First-principles data

Compound & Symmetry & System & Functional & Result \\
\hline
B2 Ba2 Hg1 O6 & R$\bar{3}$m, no. 166 & P = 12 GPa & GGA-PBE & volume 12.8 Å³/atom \\
rock-salt PbTe & Fm-3m & -1.2% uniaxial strain along [001] & r2SCAN meta-GGA & lowest optical phonon at the zone centre (negative if imaginary) 29.19 cm⁻¹ \\